InGa$_{2}$AlSb$_{4}$ in #25 / PW91 (remark: doubtful: the gap is so narrow that the bands may be inverted) / electron effective mass: 0.02 m_e
LuY2O4Cl in P4/mmm / PBE / hole mass (harmonic mean over directions): 1.165 m_e
V$_{3}$Cr$_{3}$B$_{8}$ in #25 / PBE / magnetic moment: 0.00 μB/atom
Pb$_{3}$HfTi$_{2}$O$_{9}$ in #25 / SCAN (remark: doubtful) / hole mass (harmonic mean over directions): 0.527 m_e